DFT results

IrNi<sub>6</sub>Cu<sub>5</sub> (Immm, no. 71) / DFT-r2SCAN (remark: doubtful) / atomic volume 11.2 Å³/atom
HfMoS2Te2 (P3m1) / rev-vdW-DF2 / atomic volume 23.3 Å³/atom